## VB2F8 in #12
r2SCAN+D3(BJ) results
energy of formation: -3.00 eV per atom

## GaCsSe2 in #15
DFT (PBEsol) results
energy of formation: -0.97 eV per atom

## CuMg5 in #189
LAK results
energy of formation: 0.01 eV per atom

## SrZnInAl2 in Imm2
optB86b-vdW results
remark: doubtful: it includes the strain energy of another functional's geometry
energy of formation: -0.30 eV per atom

## TiSiO4 in Pnc2
rMS-RPBEl results
energy of formation: -2.62 eV per atom

## Ti3TaNi2 in Fmm2
r2SCAN+rVV10 results
energy of formation: -0.26 eV per atom

## BaCuGaSn2 in I4mm
optB86b-vdW results
energy of formation: -0.48 eV per atom

## Pb2AcNaSe2S2 in #44
optB88-vdW results
energy of formation: -1.30 eV per atom

## Sn2Ag2Ba in #139
SevenNet-l3i5 (machine-learned potential) results
energy of formation: -0.42 eV per atom

## Li2SiO3 in #36
DFT (PBEsol) results
energy of formation: -2.62 eV per atom
measured: formation enthalpy -1649.5 kJ/mol, or -2.8493 eV/atom (orthorhombic, 298.15 K)

## Zr4Ag4AlGa3 in Imm2
r2SCAN+SOC results
remark: doubtful: it includes the strain energy of another functional's geometry
energy of formation: -0.36 eV per atom

## PbCdAu2S2Se2 in #42
PBEsol+D3 results
remark: doubtful: it includes the strain energy of another functional's geometry
energy of formation: -0.13 eV per atom

## YSc3O6 in #148
DFT (PBEsol) results
energy of formation: -3.55 eV per atom

## Zn2Pd3CdMg2 in #71
DFT (PBEsol) results
energy of formation: -0.51 eV per atom

## Si3Ge2C in #44
SevenNet-l3i5 (machine-learned potential) results
remark: doubtful: it relaxed to a cell whose proportions differ from the given one's by over 8%
energy of formation: 0.09 eV per atom

## HfNbCSb in P63mc
DFT (LDA) results
energy of formation: -0.68 eV per atom